DFT results

We ran PBEsol on InGaPAs [R3m] (-1.5% biaxial strain in the (0001) plane) (remark: without LO-TO splitting) and found that its maximum zone-center phonon frequency (no LO-TO splitting) is 357 cm⁻¹. We ran HSE06 on TaMoSi<sub>2</sub>C<sub>4</sub> [P3m1] (under 4 GPa pressure) and found that its density of states within about 0.2 eV of the Fermi energy is 0.297 states/eV per atom.